Computed values

rutile GeO2 (P42/mnm), +4.5% shear strain between [100] and [001]
functional: rigid-ion Morse (force field)
lowest optical phonon frequency at Γ (imaginary shown as negative): 207.2 cm-1